HfZrN2 (space group P-3m1), Ta substituting for Hf (site 1 of 2), 11.1% Ta; rev-vdW-DF2; DOS near E_F (about ±0.4 eV): 0.317 states/eV per atom
2H-carborundum(11-20) slab, d_slab = 6.2 Å, hydrogen termination; DFT-LDA; calculated lowest direct bandgap: 3.272 eV; vs measured: bulk SiC (3C, F-43m): smallest direct gap 6.0 eV (298 K)
HfWO4(010) slab (space group Cmmm), film thickness 10.4 Å; MACE-MPA-0 (machine-learned potential); E_surf: 0.99 J m⁻²
SnSi5C6 (space group P3m1), neutral carbon monovacancy (site 4 of 6), supercell size: 48 atoms, reference: pure elements; BLYP (remark: doubtful: it includes the strain energy of another functional's geometry); E_f: 3.94 eV
SnSi2Ge3 (space group P3m1), neutral Sn-on-Si antisite (site 1 of 2), 24-atom cell, from the pure elements; vdW-DF-C09 (remark: doubtful: it includes the strain energy of another functional's geometry); E_f: 0.18 eV
HgZnS2 (space group P3m1); GGA-PBEsol; calculated lowest direct bandgap: 0.386 eV
W3MoSi8 (space group Pmmm), germanium atom occupying a silicon lattice site (next to 5 Si and 5 W), 1 of 16 replaced; r2SCAN meta-GGA (remark: doubtful: it includes the strain energy of another functional's geometry); substitutional energy: 0.81 eV
Bi2SbAsSeTe5 (space group Pm), sheet, N = 2 layers; DFT-LDA; calculated energy gap: 0.26 eV